Computed values

Task: estimate the LAK on r2SCAN geometries result for an O atom (bonded to 1 In and 2 Ga; 3.98 Å from the defect) at interstitial H (charge -1; as H on metal; nearest metals Ga at 1.7 Å, Zn at 1.7 Å, Ga at 3.0 Å, In at 3.3 Å and Ga at 3.4 Å) in InGaZnO$_{4}$ in the amorphous phase (remark: such values missed their lab check; a learned potential made the glass; the structure isn't a minimum in HSE06; usually not the lowest form at this charge).
Answer: quadrupole coupling C_Q of ¹⁷O 4.22 MHz

Q: What does transition-state theory on HSE06-D3(BJ)//r2SCAN+rVV10 give for the reaction Mo(CO)6 → Mo(CO)5* + CO at a full inhibitor layer of trimethoxy(phenyl)silane (bound by SiPh(OMe)3 + H* → SiC8H11O2* + CH4O; 2.1 per nm²), less one molecule per cell, on amorphous SiO$_{2}$ with 4.1 OH per 100 Å² of surface (1.45 nm² supercell, gas pressure 10 Pa) (remark: not checked against measurements; one patch of a glass that a learned potential made; the reference layer relaxed to a lower form; the slab has a lower form; with estimated vibrations)?
A: The log10 of the net rate per site in s⁻¹, ignoring competing reactions (150 °C) is -6.4, the log10 of the net rate per site in s⁻¹, ignoring competing reactions (250 °C) is -5.2 and the log10 of the net rate per site in s⁻¹, ignoring competing reactions (350 °C) is -4.4.